First-principles data

Calculations on Au5 Ca1 Cd1 (space group I4̄m2, tetragonal) with r2SCAN meta-GGA yield a net magnetic moment μ of 0.0 μB/atom.